Crystal & Space group & Method & Result \\
\hline
orthorhombic NbV5Mn6 & #65 & DFT-r2SCAN & mean atoms-in-molecules (AIM) charge on Nb 0.45 e; mean atoms-in-molecules (AIM) charge on V 0.61 e; mean atoms-in-molecules (AIM) charge on Mn -0.58 e \\
hexagonal Sc3PtAl3Sn2 & #189 & DFT-r2SCAN & modulus of rigidity 56.1 GPa; Young's modulus E 141 GPa; Poisson's coefficient ν 0.26; mass per unit volume 6.11 g cm⁻³; K 95.4 GPa; universal anisotropy index (5G_V/GR + KV/KR − 6) 0.31 \\